Calculated properties

## Pm-3m Ni3Si(100) on P-3m1 CaMg2N2(10-11)
r2SCAN+rVV10 results
shortest distance across: 1.86 Å
interface dipole: 2.81 eV

## Zn (0001)–Re-terminated ReB2 (0001) interface
r2SCAN+rVV10 results
work of separation: 3.06 J/m²
work of adhesion (at most twice the metal's surface energy): 1.15 J/m²
contact angle: 0 degrees
spacing: 2.28 Å

## Ti5Si3(10-11)/Si(001), H interstitial at the interface, 1.69×10¹⁴ atoms/cm²
HSE06 results
remark: the contact is strongly strained; an idealized interface; the same calculation in r2SCAN failed its lab check
energy relative to the main interface site (as an interstitial, in the interior of Si): 2.51 eV
energy relative to the main interface site (as an interstitial, in the interface): 0.00 eV
energy relative to the main interface site (as an interstitial, in the interior of Ti5Si3): 0.05 eV

## Ti0.8Y0.2O1.9/monolayer WSe2 interface
dielectric-dependent PBE0 results
remark: a learned potential made the glass; this method failed its lab check
computed insulator gap: 4.925 eV

## Au (111)–Ti-terminated PbTiO3 (100) interface
r2SCAN+rVV10 with HSE06 band edges results
electron barrier: 1.53 eV

## CoGa/HfO2 interface
r2SCAN with HSE06 band edges results
remark: a learned potential made the glass; doubtful
hole barrier: 3.986 eV

## V5Si3 contact on Ga2AsP (001)
r2SCAN with HSE06 band edges results
remark: this method failed its lab check
electron barrier: 0.95 eV
hole barrier: 0.85 eV

## Ce (001)–KMgF3 (110) interface
r2SCAN+rVV10 with HSE06 band edges results
electron barrier: 2.03 eV

## Ni (111)/monolayer Sb2Te3
r2SCAN+rVV10 results
unrelaxed work of separation: 1.564 J/m²
spacing: 2.136 Å
work function of the contact: 4.973 eV
change of vacuum level on adding the sheet: -0.543 eV

## Pt2B (0001)/CrN (100) Schottky contact
r2SCAN+rVV10 with HSE06 band edges results
remark: this method failed a lab check: a barrier's change between two metals on one substrate
electron barrier: 0.65 eV
hole barrier: 0.97 eV

## ZnGa2O4 (110) with an Al (100) overlayer
r2SCAN+rVV10 results
remark: this method failed a lab check: work of separation
work of separation: 2.03 J/m²

## GaP (110)/ZnSe (110) interface
r2SCAN+rVV10 with dielectric-dependent hybrid r2SCAN band edges results
valence offset (film less substrate): 0.57 eV

## La0.9Si0.1O1.55/4H-SiC interface
r2SCAN with hybrid band edges results
remark: a learned potential made the glass; this method failed a lab check: barrier for electrons
electron barrier: 0.414 eV

## ScPd3 contact on InAlP2 (001)
r2SCAN with HSE06 band edges results
remark: this method failed its lab check
electron barrier: 0.72 eV
hole barrier: 1.51 eV

## Ir (111)–layered boron nitride-type BN (0001) interface
r2SCAN+rVV10 with HSE06 band edges results
electron barrier: 3.81 eV

## Ti0.7Si0.3O1.22N0.52/GaN interface
r2SCAN with hybrid band edges results
remark: a learned potential made the glass
hole barrier: 0.165 eV